Computed values

Compound & System & Theory & Remark & Strain energy relative to the unstrained cell [meV per formula unit] & Mean in-plane stress σ_∥ (tension positive) [GPa] \\
\hline
Ruddlesden–Popper (RP) compound Ba4Ti3O10 & (001)-oriented film under 0% biaxial strain, space group Fmm2 (No. 42) & r²SCAN+rVV10 & not checked against measurements & 0.5 & 0.0 \\